Calculated properties

interstitial O near the interface of monoclinic HfO2(001) on amorphous SiO2, 5.1 Å into the monoclinic HfO2 from interface 2, bonded to 3 Hf + 1 O at charge +2, bonded to 3 Hf at charge -2
functional: DFT-HSE06
remark: one site in one model; shallow levels aren't counted; the defect moves or rebonds away from this site
stable charge q for E_F at the VBM of monoclinic HfO2: 2 e
lowest-energy charge state with E_F at the CBM of monoclinic HfO2: -2 e

amorphous In-Ga-O with In:Ga = 3:1, O atom (bonded to 2 In and 2 Ga; 3.43 Å from the defect) at an O vacancy with one H 3.2 Å away (charge -1; as H on metal; the missing O was bonded to 4 In; the metals nearest to the vacant site are In at 1.8 Å, In at 1.8 Å, In at 2.4 Å, In at 3.8 Å and In at 3.8 Å)
functional: DFT-r2SCAN
remark: such values missed their lab check; a learned potential made the glass; metals trap two of the electrons, and in HSE06 such forms are almost never as stable as charge +1
electric quadrupole coupling constant C_Q of the O-17 nucleus: -2.58 MHz
quadrupole asymmetry parameter η: 0.19

NH2/OH/NH-terminated a-Si2N2O (1.7, 3.4 and 3.4 groups/nm², respectively), etch step (*NH)2(*O)SiF + HF(g) → (*NH)(*O)SiF2 + *NH2 (HF breaking the Si-N back bond), 1.18 nm² cell, at the silicon atom that initially has bonds of 1.59 Å to fluorine, 1.64 Å to oxygen and 1.69 and 1.71 Å to nitrogen and loses the 1.71 Å bond
functional: rev-vdW-DF2//r2SCAN+rVV10
remark: not checked against measurements; one patch of a glass that a learned potential made; one site of one small amorphous model; the surface is metastable, as it has a lower form
energy change on adsorption of the intact reactant (negative if bound): -0.93 eV

non-crystalline In–Ga–Zn oxide with [In]:[Ga]:[Zn] = 3:2:1, O atom (neighbours Ga at 1.84 Å (which has 4 O), Zn at 1.96 Å (4 O), In at 2.04 Å (4 O); 2.72 Å from the defect) at an O vacancy (charge +2; the missing O was bonded to 2 In and 1 Zn; nearest metals In at 2.3 Å, In at 2.6 Å, Zn at 2.8 Å, Ga at 2.9 Å and Ga at 3.4 Å), 1 eV line broadening, absolute energy scale set by the measured peak of ZnO
functional: LAK with a full core hole on r2SCAN geometries
remark: not checked against measurements; a learned potential made the glass
cross section at the 1st of 3 maxima in the O K-edge NEXAFS spectrum: 1.04 Mb
O K-edge absorption cross section at the 2nd of 3 peaks: 0.88 Mb
O K-edge absorption cross section at the 3rd of 3 peaks: 0.47 Mb

the aqueous half-reaction [WOCl(OH)2(H2O)2] + H⁺ + e⁻ ⇌ [WCl(OH)3(H2O)2]
functional: PBE0-D3(BJ)/SMD//B3LYP-D4 with 12 explicit outer waters
remark: the method's mean absolute error on like measurements is 0.19 V
E° vs SHE: -0.60 V

gaseous LiH, name: lithium hydride
functional: G0W0@ωB97X-D3(BJ)//ωB97X-D3(BJ)
IE of occupied level 1, numbered from the top with degenerate levels merged: 7.9 eV

Th replacing Ir at the Σ5 [001](310) symmetrical tilt boundary of fcc Ir, coverage of 1 Th per 0.23 nm² of grain boundary, strained in tension perpendicular to the boundary at 0 K without Poisson contraction, 44-site bicrystal supercell with a smallest lateral dimension of 3.9 Å and boundaries separated by 14 Å
functional: RPBE
remark: not checked against measurements; usually a few % past an instability
theoretical strength σ_th (maximum normal stress in tension): 21.4 GPa

pseudomorphic Ge on Si(001), Ge atom (bonded to 2 Si at 2.41 to 2.57 Å and 2 Ge at 2.44 Å; 4.2 Å from the defect's centre; 0.6 Å into the Ge from the interface) at interstitial H (charge -1; 1.9 Å into the Si from the interface) in a stack
functional: DFT-HSE06
remark: one small model of the interface
IAO partial charge on Ge in the ground state: -0.14 e